Simulation summary

| Crystal | Case | Functional | Remark | Quadrupole coupling C_Q of ¹⁷O [MHz] |
|---|---|---|---|---|
| amorphous InGaZnO4 | O atom (bonded to 2 Ga and 1 Zn; 2.82 Å from the defect) at interstitial H (charge -1; as a hydroxyl; nearest metals In at 2.4 Å, Zn at 2.5 Å, Ga at 2.6 Å, Zn at 2.9 Å and In at 3.0 Å) | LAK on r2SCAN geometries | such values missed their lab check; a learned potential made the glass; the structure isn't a minimum in HSE06; it may ionize in a larger cell; metals trap two of the electrons, and in HSE06 such forms are almost never as stable as charge +1 | 5.55 |